r2SCAN predicts that Li2BaS2 [I4/mmm] has a formation enthalpy of -1.9 eV per atom.